We ran r2SCAN-L on Nb2Cr3Si (niobium chromium silicide) (No. 166) and found that its density of states within about 0.4 eV of the Fermi level is 0.656 states/eV per atom.
When TiTa4 intermetallic (No. 166) is calculated with rev-vdW-DF2, the density of states within about 0.4 eV of the Fermi level is 1.504 states/eV per atom.
When V_Sb⁰ (site 1 of 5) in Ga6PSb5 (No. 6) (24-atom cell) is calculated with GGA-PBEsol, the density of states within about 0.4 eV of the Fermi level is 0.320 states/eV per atom.
We ran r²SCAN on Pt2AuAg8 (C2/m) and found that its density of states within about 0.4 eV of the Fermi level is 0.306 states/eV per atom.
When Rh_Co (next to 8 Co and 4 Cu) in Co3Ni4Cu intermetallic (No. 99) (8.33% Rh) is calculated with r²SCAN, the density of states within about 0.4 eV of the Fermi level is 0.919 states/eV per atom, the spin polarisation near the Fermi level is -70.49 %, the net spin moment of the cell is 32.77 μB and the largest spin moment on one atom is 1.991 μB.
When V_Al⁰ (12-fold site) in TiRhAl5 intermetallic (No. 123) (28-atom cell) is calculated with GGA-PBEsol, the density of states within about 0.4 eV of the Fermi level is 0.393 states/eV per atom.
When a neutral V-on-Co antisite in VCo2Ga3 (P4/mmm) (24-atom cell) is calculated with WC (remark: doubtful: the run may have ended in a false, metastable or unconverged electronic or spin state), the density of states within about 0.4 eV of the Fermi level is 0.817 states/eV per atom, the net spin moment of the cell is 0.000 μB and the largest spin moment on one atom is 0.000 μB.
We ran LDA on Ta2Si (tantalum silicide) (No. 62) and found that its density of states within about 0.4 eV of the Fermi level is 0.372 states/eV per atom.
When Ta4CN (No. 12) is calculated with WC, the density of states within about 0.4 eV of the Fermi level is 0.367 states/eV per atom.
We ran r2SCAN+SOC on Ga substituting for Zn in LaZnC (C2/m) (1 in 8) and found that its density of states within about 0.4 eV of the Fermi level is 0.616 states/eV per atom.
When Mg5Ga2 intermetallic (No. 15) is calculated with r²SCAN, the density of states within about 0.4 eV of the Fermi level is 0.304 states/eV per atom.
When BaSrMg2Si2 (P4mm) is calculated with MS1, the density of states within about 0.4 eV of the Fermi level is 0.085 states/eV per atom.
We ran BEEF-vdW on Au6CuIn2 intermetallic (No. 136) and found that its density of states within about 0.4 eV of the Fermi level is 0.255 states/eV per atom.
We ran MS1 on TaFe2Sn intermetallic (No. 225) (remark: not the ground state) and found that its density of states within about 0.4 eV of the Fermi level is 0.843 states/eV per atom, its spin polarisation near the Fermi level is 25.07 % and its largest spin moment on one atom is 0.762 μB.
When Ni substituting for Ag in LaAg4Zn (F-43m) (1 in 16) is calculated with GGA-PBEsol, the density of states within about 0.4 eV of the Fermi level is 0.490 states/eV per atom.
We ran r²SCAN on Hf3Ti3In2 (Pmm2) and found that its density of states within about 0.4 eV of the Fermi level is 0.872 states/eV per atom.